Simulation summary

Within r²SCAN, lanthanum scandium sulfide (LaScS3) (Pnma) is found to have an average on-site force constant of La of 97 N/m, an average on-site force constant of Sc of 140 N/m and an average on-site force constant of S of 106 N/m.

Rb3Ru2Cl9 (P63/mmc) was studied in r2SCAN+rVV10, where its average on-site force constant of Rb equals 25 N/m, its average on-site force constant of Ru equals 341 N/m and its average on-site force constant of Cl equals 91 N/m.

Within r²SCAN, MgZnSi2P4 (I-4) is found to have an average on-site force constant of Mg of 120 N/m, an average on-site force constant of Zn of 100 N/m, an average on-site force constant of Si of 242 N/m and an average on-site force constant of P of 199 N/m.

Within r2SCAN+U, fluorite-type cobalt(II) fluoride is found to have an average on-site force constant of Co of 153 N/m and an average on-site force constant of F of 121 N/m.

Within r²SCAN, potassium terbium copper sulfide (KTb2CuS4) (Cmcm) is found to have an average on-site force constant of K of 36 N/m, an average on-site force constant of Tb of 133 N/m, an average on-site force constant of Cu of 63 N/m and an average on-site force constant of S of 113 N/m.

intermetallic TaPtAl (F-43m) was studied in r²SCAN, where its average on-site force constant of Ta equals 270 N/m, its average on-site force constant of Pt equals 255 N/m and its average on-site force constant of Al equals 143 N/m.

NiAs-type ScTe (P63/mmc) was studied in r2SCAN+rVV10, where its average on-site force constant of Sc equals 88 N/m and its average on-site force constant of Te equals 117 N/m.

Within r²SCAN, zinc oxide (ZnO) (P63mc) is found to have an average on-site force constant of Zn of 176 N/m and an average on-site force constant of O of 206 N/m.

GeSi (Pmma) was studied in r²SCAN, where its average on-site force constant of Ge equals 199 N/m and its average on-site force constant of Si equals 208 N/m.

SrFe4Sb12 (Im-3) was studied in r²SCAN, where its average on-site force constant of Sr equals 52 N/m, its average on-site force constant of Fe equals 177 N/m and its average on-site force constant of Sb equals 117 N/m.

Within r2SCAN+rVV10, Ba2MgSbAs (Cmc21) is found to have an average on-site force constant of Ba of 62 N/m, an average on-site force constant of Mg of 66 N/m, an average on-site force constant of Sb of 81 N/m and an average on-site force constant of As of 70 N/m.

barium yttrium aluminum sulfide (Ba2YAlS5) (Cmc21) was studied in r2SCAN+rVV10, where its average on-site force constant of Ba equals 81 N/m, its average on-site force constant of Y equals 148 N/m, its average on-site force constant of Al equals 182 N/m and its average on-site force constant of S equals 107 N/m.

HfZrTiPd4As4 (Pm) was studied in r²SCAN, where its average on-site force constant of Hf equals 137 N/m, its average on-site force constant of Zr equals 157 N/m, its average on-site force constant of Ti equals 126 N/m, its average on-site force constant of Pd equals 119 N/m and its average on-site force constant of As equals 161 N/m.

Within r2SCAN+U, CsFe(SO4)2 (P-3) is found to have an average on-site force constant of Cs of 33 N/m, an average on-site force constant of Fe of 247 N/m, an average on-site force constant of S of 1206 N/m and an average on-site force constant of O of 363 N/m.

Within r2SCAN+rVV10, cryolite-type sodium yttrium chloride is found to have an average on-site force constant of Na of 30 N/m, an average on-site force constant of Y of 175 N/m and an average on-site force constant of Cl of 58 N/m.

K2MgRuH6 (P-3m1) was studied in r²SCAN, where its average on-site force constant of K equals 30 N/m, its average on-site force constant of Mg equals 141 N/m, its average on-site force constant of Ru equals 441 N/m and its average on-site force constant of H equals 72 N/m.

RbH2Cl3 (C2/c) was studied in r²SCAN, where its average on-site force constant of Rb equals 21 N/m, its average on-site force constant of H equals 85 N/m and its average on-site force constant of Cl equals 94 N/m.

Within r2SCAN+rVV10, tin disulfide (SnS2) (R-3m) is found to have an average on-site force constant of Sn of 192 N/m and an average on-site force constant of S of 124 N/m.

copper vanadium oxide (Cu3VO6) (Cmc21) was studied in r²SCAN, where its average on-site force constant of Cu equals 267 N/m, its average on-site force constant of V equals 732 N/m and its average on-site force constant of O equals 238 N/m.

Within r²SCAN, LiGeTaO5 (P21/c) is found to have an average on-site force constant of Li of 58 N/m, an average on-site force constant of Ge of 590 N/m, an average on-site force constant of Ta of 530 N/m and an average on-site force constant of O of 267 N/m.

Within r2SCAN+rVV10, palladium(II) bromide (PdBr2) (C2/c) is found to have an average on-site force constant of Pd of 182 N/m and an average on-site force constant of Br of 100 N/m.

Within r2SCAN+rVV10, PbFCl-type barium hydride bromide is found to have an average on-site force constant of Ba of 78 N/m, an average on-site force constant of H of 37 N/m and an average on-site force constant of Br of 43 N/m.

lanthanum magnesium platinum oxide (La2MgPtO6) (P21/c) was studied in r²SCAN, where its average on-site force constant of La equals 178 N/m, its average on-site force constant of Mg equals 179 N/m, its average on-site force constant of Pt equals 680 N/m and its average on-site force constant of O equals 185 N/m.

Within r²SCAN, actinium osmium oxide (Ac6OsO12) (R-3) is found to have an average on-site force constant of Ac of 193 N/m, an average on-site force constant of Os of 576 N/m and an average on-site force constant of O of 136 N/m.